Computed values

According to DFT (PBE), Fe5Ni2 [C2/m, no. 12] (+2.4% biaxial strain in the (001) plane, other dimensions held) has a mean nearest-neighbour distance of 2.470 Å, a minimum first-shell distance around Fe of 2.470 Å and a distance from iron to the furthest atom in its first coordination sphere of 3.054 Å.